Simulation summary

r²SCAN+rVV10 predicts that La₃FeAl₃Si₂ (space group P6̄2m) has a mean atomic volume of 21 Å^3/atom. DFT (PBEsol) gives Zn6GeO8 (space group Fm-3m) a heat of formation of -1.5 eV/atom. DFT-LDA gives the (110) surface of AgIn4 (space group I4/mmm) (4.6 Å film) (remark: doubtful: it includes the strain energy of another functional's geometry) a surface energy σ of 0.7 J/m2. MACE-MPA-0 (machine-learned potential) predicts that zirconium replacing scandium (site 2 of 5) in Sc₁₂FeAl₃ (space group P4/mmm) (1 in 24) has a substitutional energy of -0.1 eV. DFT (PBEsol) predicts that RuPt₂Al₄ (space group R3̄m) has a mean atomic volume of 15 Å^3/atom. N12 predicts that a 2D sheet of PbZnTe₂ (space group R3m) (1 layer) (remark: doubtful: it includes the strain energy of another functional's geometry) has a heat of formation of -0.2 eV/atom. DFT-LDA gives the (001) facet of KAlS₂ (space group C2/c) (7.6 Å film) a theoretical minimum direct band gap of 2.954 eV. DFT (PBEsol) predicts that Mo substituting for Bi (next to 4 Se and 2 Te) in Bi3TeSe3 (space group P21/m) (1 in 12) has a density of electronic states g(E) within roughly 0.4 eV on either side of the Fermi level of 0.408 states/eV per atom, a spin polarisation near the Fermi level of 6.39 %, a total spin magnetic moment of the cell of 2.473 Bohr magnetons and a largest atomic spin magnetic moment of 1.592 Bohr magnetons. EAM (force field) predicts that Ti₃CuAl₂ (space group P2/m) has a frequency of the lowest Γ-point optical mode (negative values denote imaginary frequencies) of 73.81 cm^-1. SevenNet-l3i5 (machine-learned potential) gives neutral carbon in an interstitial position in Y₄Zn₃Al (space group Pmmm) (32-atom cell, from the pure elements) a formation enthalpy of -0.6 eV. DFT (PBEsol) gives the (0001) facet of Ti₂W₃ (space group R3̄m) (4.6 Å film) a density of electronic states g(E) within roughly 0.2 eV on either side of the Fermi level of 0.773 states/eV per atom. optB88-vdW predicts that neutral antisite lanthanum on the platinum sublattice (4-fold site) in La₂Pt₃InGe₄ (space group P4̄m2) (30-atom cell) has a density of electronic states g(E) within roughly 0.4 eV on either side of the Fermi level of 0.400 states/eV per atom. SevenNet-0+D3(BJ) (machine-learned potential) gives sulfur replacing phosphorus in Rb₂K₂HgP₂ (space group R3̄m) (1 in 8) a substitutional energy of -1.8 eV. HSE06 hybrid DFT gives the (001) facet of Hf₄VC₅ (space group I4/mmm) (11.2 Å film) a density of electronic states g(E) within roughly 0.2 eV on either side of the Fermi level of 0.179 states/eV per atom. r2SCAN meta-GGA gives a neutral cobalt vacancy (next to 5 Co, 3 Ge and 3 Si) in Co₇Ge₂Si₂ (space group P6̄m2) (33-atom cell, from the pure elements) a formation enthalpy of 1.0 eV. DFT (PBEsol) gives the (101̄0) facet of La₂Cu₆P₃ (space group P6̄2m) (6.2 Å film) a surface energy σ of 1.1 J/m2.